DFT results

Crystal  Space group  System  Functional  Result
AgNbO3  C2/m  -  r²SCAN  equilibrium morphology flatness 1.11; largest {hkl} Wulff area fraction 59 %; Wulff-shape surface energy Σγ_hkl A<sub>hkl</sub>/ΣA_hkl 0.59 J/m²; energy of formation for a particle 5 nanometres in size -2.022 eV atom⁻¹; degree of sphericity of the equilibrium crystal habit 0.87
monoclinic BeAl<sub>4</sub>B<sub>2</sub>O<sub>10</sub>  P2<sub>1</sub>/c  compare: mixture  LDA against the same mixture  ΔE<sub>LDA</sub> vs. competing-phase mixture 10 meV/atom
LiNiAl2  P63/mmc  (11-20) surface, no spin  r²SCAN  γ<sub>surf</sub> 1.18 J/m²
Sr4As2O  I4/mmm  -  HSE06  computed energy gap 1.84 eV
trigonal Ga<sub>2</sub>SiS<sub>2</sub>  P-3m1  -  r²SCAN+D4  r2SCAN full-QHA average linear CTE at room temperature 8.5 ppm/K; absolute ratio of negative- to positive-Grüneisen mode contributions to thermal expansion at room temperature, calculated with r²SCAN 5 %; lowest principal thermal expansivity at room temperature from r²SCAN 6.4 ppm/K; maximum coefficient of linear thermal expansion in any direction at room temperature (r2SCAN) 11.0 ppm/K
orthorhombic CsK<sub>5</sub>Mg<sub>6</sub>F<sub>18</sub> (cesium potassium magnesium fluoride)  Cmcm  -  r²SCAN+rVV10  calculated density 3.47 g cm⁻³; ΔE vs. competing phases 11 meV/atom; crystal binding energy relative to isolated atoms 4.68 eV atom⁻¹
monoclinic Hg<sub>2</sub>GeTe<sub>2</sub>Se<sub>2</sub>(010) surface  C2  -  r²SCAN+rVV10  γ<sub>surf</sub> 0.34 J/m²
triclinic CaLa<sub>5</sub>Si<sub>12</sub>ON<sub>21</sub>  P1  -  HSE06  atomic volume 12.4 Å^3/atom